Compound; Symmetry; System; Theory; Remark; Result
Ta2O5; Pmm2; +0.5% uniaxial strain along [001]; PBEsol; -; "directionally averaged hole effective mass (harmonic mean) 1.868 m_0; ΔE vs. the undeformed cell 0.290 meV/atom; tension-positive uniaxial stress 1.603 GPa"
InAlN2; R3m; on the lattice of InGaN2; PBE; -; directionally averaged hole effective mass (harmonic mean) 0.242 m_0
thortveitite-type In2Ge2O7; -; -; PBEsol; -; directionally averaged hole effective mass (harmonic mean) 1.202 m_0
BaSrPdO3; Imm2; -; PBE; -; directionally averaged hole effective mass (harmonic mean) 2.101 m_0
Y3In4N7; C2/m; -; r2SCAN; doubtful; directionally averaged hole effective mass (harmonic mean) 0.618 m_0
CsH2PO4; P21/m; [001], [010] shear strain component = +3.38%; LDA; doubtful; directionally averaged hole effective mass (harmonic mean) 5.334 m_0
AlHf2NbO8; Cmm2; -; PBEsol; -; directionally averaged hole effective mass (harmonic mean) 1.932 m_0
Li2SbNbO6; R-3; +2% uniaxial strain along [11-20], other dimensions held; r2SCAN; -; directionally averaged hole effective mass (harmonic mean) 2.172 m_0
ordered Sr0.5Ca1.5ZnN2; Amm2; (001) biaxial strain, ε = +0.75%; LDA; -; directionally averaged hole effective mass (harmonic mean) 0.757 m_0
YGaAl2N4; P3m1; with the lattice vectors of ScGaAl2N4; PBE; -; directionally averaged hole effective mass (harmonic mean) 0.810 m_0
SnSi3O8; Immm; -1% biaxial strain in the (001) plane; PBEsol; -; directionally averaged hole effective mass (harmonic mean) 1.377 m_0
ordered Sc0.8Ga0.2N; Immm; with the lattice vectors of Sc4InN5; r2SCAN; -; "directionally averaged hole effective mass (harmonic mean) 0.416 m_0; Hill shear modulus 118.5 GPa; VRH-averaged elastic modulus E 288.4 GPa; VRH Poisson's ratio 0.216; polycrystalline P-wave velocity 8.473 km s⁻¹"
beta-quartz GeO2; P6222; -; LDA; doubtful; directionally averaged hole effective mass (harmonic mean) 2.972 m_0
ordered In0.5GaAl0.5O3; R3; uniaxially strained by +1% along [1-100], zero transverse strain; PBEsol; doubtful; directionally averaged hole effective mass (harmonic mean) 1.603 m_0
Al3AsSb2; Imm2; -; PBEsol; -; "directionally averaged hole effective mass (harmonic mean) 0.192 m_0; Hill shear modulus 31.61 GPa; VRH-averaged elastic modulus E 80.43 GPa; VRH Poisson's ratio 0.273; empirical-model Hv 4.772 GPa"
Ag2PbGeSe4; I-4; uniaxially strained by +1% along [110]; PBE; doubtful; directionally averaged hole effective mass (harmonic mean) 0.624 m_0
ZrSiC2; P3m1; +1.6% biaxial strain in the (0001) plane, other dimensions held; PBEsol; -; "directionally averaged hole effective mass (harmonic mean) 1.151 m_0; ΔE vs. the undeformed cell 7.738 meV/atom; half-trace of the in-plane stress tensor (compression negative) 5.703 GPa"
BaPbHf2O6; P4/mmm; -2.4% biaxial strain in the (001) plane, other dimensions held; PBE; -; "directionally averaged hole effective mass (harmonic mean) 0.545 m_0; ΔE vs. the undeformed cell 22.51 meV/atom; half-trace of the in-plane stress tensor (compression negative) -10.95 GPa"
Zn2STe; P-4m2; -2.25% biaxial strain in the (110) plane; rev-vdW-DF2; -; "directionally averaged hole effective mass (harmonic mean) 0.205 m_0; ΔE vs. the undeformed cell 5.731 meV/atom; half-trace of the in-plane stress tensor (compression negative) -1.621 GPa"
B3PAs2; Imm2; -; PBEsol; -; directionally averaged hole effective mass (harmonic mean) 0.257 m_0
Li3TaO4; Pmn21; uniaxially strained by -0.5% along [001]; PBE; doubtful; directionally averaged hole effective mass (harmonic mean) 3.362 m_0
NaLiCo2O4; P2/m; -; PBEsol+U; doubtful; directionally averaged hole effective mass (harmonic mean) 3.107 m_0
ordered Zr0.25Ti0.75O2; Cm; (100) biaxial strain, ε = +0.8%; r2SCAN+D3(BJ)-ATM; doubtful; directionally averaged hole effective mass (harmonic mean) 3.880 m_0
InS; -; 2D slab, in-plane uniaxial ε = +3.2%, ⊥ shortest lattice translation, other dimensions kept constant; r2SCAN; doubtful; directionally averaged hole effective mass (harmonic mean) 2.928 m_0
KBiHf2O6; Pmm2; -; r2SCAN+rVV10; doubtful; directionally averaged hole effective mass (harmonic mean) 1.721 m_0
CsBiMo2O8; P-3m1; -; WC; doubtful; directionally averaged hole effective mass (harmonic mean) 2.008 m_0
CaZnO2; R3m; -; r2SCAN; -; directionally averaged hole effective mass (harmonic mean) 1.468 m_0
LaAlO3; P3m1; -; SCAN; -; directionally averaged hole effective mass (harmonic mean) 8.397 m_0
Li2H2OSe; Pm; -; LDA; doubtful; directionally averaged hole effective mass (harmonic mean) 0.556 m_0
H-LaBO3; P21/m; +1% uniaxial strain along [001]; PBE; -; "directionally averaged hole effective mass (harmonic mean) 1.436 m_0; ΔE vs. the undeformed cell 0.217 meV/atom; tension-positive uniaxial stress 0.719 GPa"
TiSiC2; R3m; -; optB88-vdW; -; directionally averaged hole effective mass (harmonic mean) 1.418 m_0
trigonal K1.5Na0.5CrO4; -; -; PBE; doubtful; directionally averaged hole effective mass (harmonic mean) 4.321 m_0